At the r2SCAN+rVV10 level, ScAlN2 (space group P-4m2, no. 115) shows an energy of mixing from AlN and ScN in the F-43m structure of 110.6 meV/atom.